## ordered IrNi3Ge0.5Si3.5 (Pm)
LAK results
remark: doubtful: it includes the strain energy of another functional's geometry
ΔHf: -0.39 eV per atom

## ReNbS4 (P-6m2)
rev-vdW-DF2 results
ΔHf: -0.83 eV per atom

## AgNaH2O2 (Pm)
r²SCAN results
remark: doubtful: it includes the strain energy of another functional's geometry
ΔHf: -0.95 eV per atom

## 4H-zinc sulfide (P63mc)
MACE-MPA-0 (machine-learned potential) results
ΔHf: -0.81 eV per atom
observed: ZnS (phase not stated): formation enthalpy -48.5 kcal/mol, or -1.05 eV/atom (298 K)

## Co2Ni2PtSi3 (Pm)
revPBE results
remark: doubtful: it includes the strain energy of another functional's geometry
ΔHf: -0.27 eV per atom

## TaNbRu2Co2 (Imm2)
r²SCAN results
ΔHf: -0.05 eV per atom

## Cr5HfCN5 (P3m1)
MACE-MPA-0 (machine-learned potential) results
ΔHf: -0.49 eV per atom

## Zn3Cd3MgSe7 (R3m)
LAK results
remark: doubtful: it includes the strain energy of another functional's geometry
ΔHf: -0.91 eV per atom